Calculated properties

* zinc-blende Si$_{0.5}$Ge$_{0.5}$(110) slab (F$\bar{4}$3m, no. 216), slab thickness 3.9 Å, H-passivated: SevenNet-0 (machine-learned potential) surface energy relative to the bulk and H2 molecules 0.080 J/m²
* ordered Sn$_{0.25}$Ge$_{0.75}$(11$\bar{2}$0) slab (R3m, no. 160), slab thickness 6.3 Å, H-passivated: SevenNet-0 (machine-learned potential) surface energy relative to the bulk and H2 molecules 0.112 J/m²
* Si$_2$Sn(100) slab (I$\bar{4}$m2, no. 119), slab thickness 8.3 Å, H-passivated: SCAN (remark: doubtful: it includes the strain energy of another functional's geometry) surface energy relative to the bulk and H2 molecules 0.190 J/m²
* zinc-blende SnC (F-43m), (110) surface, 3.6 Å film, hydrogen-capped: WC (remark: doubtful: it includes the strain energy of another functional's geometry) surface energy relative to the bulk and H2 molecules -0.302 J/m²
* Ge$_3$Si$_2$Sn(010) slab (Imm2, no. 44), slab thickness 18.2 Å, H-passivated: PBEsol surface energy relative to the bulk and H2 molecules 0.273 J/m²
* 4H-silicon carbide(10$\bar{1}$0) slab (P6$_3$mc, no. 186), slab thickness 10.7 Å, H-passivated: PBE surface energy relative to the bulk and H2 molecules -0.090 J/m²
* ordered Sn$_{0.5}$Ge$_{0.5}$(10$\bar{1}$0) slab (P6$_3$mc, no. 186), slab thickness 11.2 Å, H-passivated: r2SCAN surface energy relative to the bulk and H2 molecules 0.377 J/m²
* Ge$_4$SiSn(11$\bar{2}$0) slab (P3m1, no. 156), slab thickness 4.1 Å, H-passivated: PET-OMat-S+D3(BJ) (machine-learned potential) surface energy relative to the bulk and H2 molecules 0.335 J/m²
* diamond cubic silicon(001) slab (Fd$\bar{3}$m, no. 227), slab thickness 10.9 Å, H-passivated: LDA surface energy relative to the bulk and H2 molecules 0.167 J/m²
* SnSiGe2 (Fmm2), (010) surface, 14.8 Å film, hydrogen-capped: PET-MAD-S 1.6 (machine-learned potential) surface energy relative to the bulk and H2 molecules 0.533 J/m²
* R8 germanium(11$\bar{2}$0) slab (R$\bar{3}$, no. 148), slab thickness 12.3 Å, H-passivated: PBE (remark: doubtful: it includes the strain energy of another functional's geometry) surface energy relative to the bulk and H2 molecules 0.312 J/m²
* SiSn (Amm2), (010) surface, 8.4 Å film, hydrogen-capped: LDA (remark: doubtful: it includes the strain energy of another functional's geometry) surface energy relative to the bulk and H2 molecules 0.240 J/m²
* ordered Ge$_{0.4}$Si$_{0.6}$(001) slab (C2/m, no. 12), slab thickness 16.0 Å, H-passivated: MACE-MPA-0 (machine-learned potential) surface energy relative to the bulk and H2 molecules 0.293 J/m²
* ordered Ge$_{0.75}$Si$_{0.25}$(100) slab (C2/m, no. 12), slab thickness 19.5 Å, H-passivated: vdW-DF (remark: doubtful: it includes the strain energy of another functional's geometry) surface energy relative to the bulk and H2 molecules 0.308 J/m²
* Sn2SiGe3 (Cm), (010) surface, 4.2 Å film, hydrogen-capped: PBE+D3(BJ) (remark: doubtful: it includes the strain energy of another functional's geometry) surface energy relative to the bulk and H2 molecules 0.475 J/m²
* Ge5Si (Imm2), (010) surface, 12.1 Å film, hydrogen-capped: WC (remark: doubtful: it includes the strain energy of another functional's geometry) surface energy relative to the bulk and H2 molecules 0.256 J/m²
* ordered Sn$_{0.5}$Ge$_{0.25}$Si$_{0.25}$(11$\bar{2}$0) slab (R3m, no. 160), slab thickness 4.3 Å, H-passivated: PBEsol (remark: doubtful: it includes the strain energy of another functional's geometry) surface energy relative to the bulk and H2 molecules 0.337 J/m²
* hexagonal diamond (carbon), (0001)-oriented surface, slab thickness 12.5 Å, H-passivated: PBEsol surface energy relative to the bulk and H2 molecules -0.981 J/m²
* Si5C (I-4m2), (100) surface, 3.6 Å film, hydrogen-capped: PBEsol+D3(BJ) (remark: doubtful: it includes the strain energy of another functional's geometry) surface energy relative to the bulk and H2 molecules 0.078 J/m²
* ordered Sn$_{0.25}$Si$_{0.75}$(100) slab (Pmma, no. 51), slab thickness 6.0 Å, H-passivated: PET-MAD-S 1.6 (machine-learned potential) surface energy relative to the bulk and H2 molecules 0.259 J/m²
* ordered Si$_{0.5}$Ge$_{0.25}$Sn$_{0.25}$(11$\bar{2}$0) slab (R3m, no. 160), slab thickness 6.1 Å, H-passivated: LDA (remark: doubtful: it includes the strain energy of another functional's geometry) surface energy relative to the bulk and H2 molecules 0.084 J/m²